DFT results

Compound & Symmetry & Case & Theory & Remark & Electron band mass [m0] \\
\hline
hexagonal WS$_2$ & P6$_3$/mmc & - & rev-vdW-DF2 & - & 0.53 \\
triclinic ordered PbS$_{0.8}$Te$_{0.1}$Se$_{0.1}$ & P$\bar{1}$ & - & r2SCAN & doubtful & 0.18 \\
rhombohedral ordered Mo$_{0.25}$W$_{0.75}$S$_2$ & R3m & freestanding sheet, layer count 1 & PBE+D3(BJ) & - & 0.42 \\
monoclinic ordered Ba$_{1.5}$Sr$_{0.5}$OI$_2$ & Cm & - & PBE+D3 & - & 0.33 \\
Cd3Mg3S4Se2 & P3m1 & - & PBE & - & 0.18 \\
Cs2FI & P4/mbm & - & BLYP & - & 0.35 \\
Ga7AlSb2PAs5 & Pm & - & r2SCAN & - & 0.08 \\
triclinic AlScGa$_4$In$_2$O$_{12}$ & P1 & - & PBE & - & 0.26 \\
tetragonal ordered PbMo$_{0.5}$W$_{0.5}$O$_4$ & I$\bar{4}$ & - & LDA & - & 1.07 \\
Zr2SnPtS8 & C2/m & sheet, 2 layers & LDA & doubtful & 0.61 \\
rhombohedral ZnBe$_3$S$_2$Te$_2$ & R3m & - & PBEsol & - & 0.25 \\
cubic perovskite MgKF$_3$ & - & - & PBE & - & 0.52 \\
monoclinic AlGa$_2$SbAs$_2$ & C2 & - & PBEsol & - & 0.04 \\
Ti2Pt2GeSi & R3m & - & optB86b-vdW & - & 0.55 \\
SnGeSeTe & Pm & - & r²SCAN+rVV10 & - & 0.24 \\
monoclinic ordered InSe$_{0.25}$S$_{0.75}$ & Pm & - & optB86b-vdW & - & 0.22 \\
orthorhombic ordered In$_{0.5}$Ga$_{0.5}$As$_{0.375}$P$_{0.625}$ & Amm2 & - & PBE+D3 & - & 0.05 \\
InGa2AlO6 & R3 & - & vdW-DF-cx & - & 0.24 \\
Bi$_3$Sb$_3$Se$_8$S & - & freestanding sheet & LAK & - & 0.15 \\
orthorhombic CuY$_2$NaS$_4$ & Cmcm & - & PBE & - & 0.80 \\
24H-CdI$_2$ & P3m1 & freestanding sheet, 3-layer-thick film & PBE+D3(BJ) & - & 0.51 \\
monoclinic InCu$_2$ScO$_4$ & C2/m & - & PBEsol & - & 0.51 \\
monoclinic ScSbTe$_3$ & P2/m & freestanding sheet, 2-layer-thick film & PBE+D3(BJ) & - & 0.27 \\
Sc3AlInN5 & Cm & - & PBEsol & - & 0.50 \\
rhombohedral ordered Mg$_{1.5}$Zn$_{0.5}$Sn$_{0.5}$Si$_{0.5}$O$_4$ & R3m & - & r²SCAN+D3(BJ)-ATM & - & 0.33 \\
B2NP & R3m & - & PBEsol & doubtful: the gap is so narrow that the bands may be inverted & 0.39 \\
monoclinic BiSbSeTe$_2$ & Pm & - & r2SCAN & - & 0.17 \\
rhombohedral ordered Na$_{0.5}$Li$_{0.5}$TaO$_3$ & R3 & - & AM05 & - & 0.82 \\
rhombohedral LiSbO$_3$ & R$\bar{3}$ & - & vdW-DF-cx & - & 0.41 \\
orthorhombic Bi$_3$Ca$_8$SbO$_2$ & Amm2 & - & LDA & - & 0.18 \\
monoclinic ordered W$_{0.5}$Mo$_{0.5}$Te$_2$ & Cm & - & GLLB-SC & doubtful & 0.52 \\
CaZrO3 & P3m1 & - & PBE & - & 1.25 \\